Calculated properties

Within DFT (PBEsol), CdAs (010) (space group Pbca, no. 61) (slab thickness = 11.7 Å) is found to have an ionization potential of 4.63 eV.